compound  space group  theory  remark  heat of formation [eV/atom]
Fe3Pt6Mn2Ni  C2/m, #12  DFT-r2SCAN  not the ground state  -0.41